{"formula": "zinc-blende GaAs", "case": "Ga-Zn pair (Ga_As–Zn_Ga), charge 0, spin 1/2, about Cs symmetry, nucleus: As with 4 Ga at 2.46 to 2.48 Å, 3.77 Å from the atom with the most spin, mean of 2 alike", "xc": "PBEsol on HSE06 geometries", "remark": "probably depends on the cell's size", "⁷⁵As NQCC [MHz]": 20.3, "Voronoi spin population of the atom [electrons]": 0.026}